DFT results

formula & space group & system & theory & result \\
\hline
Ba2SrScO6 & Fm-3m & at 2 GPa & r2SCAN & average DOS within approximately ±0.2 eV of the Fermi level 1.550 states/eV per atom \\
V3Mo2Cr4 & P-3m1 & - & BEEF-vdW & atomic volume 13.1 A^3/atom \\
OsCl2F6 & R-3 & - & optB88-vdW+SOC & largest atomic spin magnetic moment 1.414 μ_B; maximum absolute site-resolved orbital moment m_orb 0.366 μ_B \\
GeIn2Te4 & I-4 & - & r2SCAN & ΔHf -0.25 eV per atom \\
C28H24N2O4S4 & P-1 & at a pressure of 3 GPa & revPBE0 & calculated electronic band gap 2.05 eV \\
InMnGe & P4/nmm & - & LDA & calculated electronic band gap 0.00 eV \\
Nb3InC & Cmcm & - & r2SCAN & atomic volume 16.4 A^3/atom \\
SiSn & F-43m & +1.5% biaxial strain in the (111) plane & rMS-RPBEl & atomic volume 28.3 A^3/atom \\